Computed values

At the PBEsol at r2SCAN's lattice level, Pt on Si's site next to interstitial H in diamond cubic Si in Fd-3m (charge 0, Cs symmetry, local vibrational mode: the 3rd highest of 3, a bend or wag of H across its bond to Pt) shows a harmonic frequency calculated in the 64-atom host supercell with one k-point of 533 cm-1.
According to r²SCAN, the (C(Si)–F(O)) defect complex in low quartz (SiO2) (charge -1, C1 symmetry, local vibrational mode: the 2nd highest of 3, in a phonon gap) (remark: its lab check passed, but had no case like this) has a ν_harm of 937 cm-1 and a harmonic frequency with ¹³C substituted for ¹²C at the defect C atom of 931 cm-1.